First-principles data

Within PBEsol, a Cd_In center in niobium indium carbide MAX phase (12.5% Cd doping) is found to have an average DOS within approximately ±0.4 eV of the Fermi level of 0.423 states/eV per atom.
The (10-11) surface of hexagonal lutetium oxide (8.1 Å slab) was studied in vdW-DF-C09, where its electron affinity equals 1.98 eV. In experiments on Lu2O3 (Ia-3), the electron affinity is 2 eV.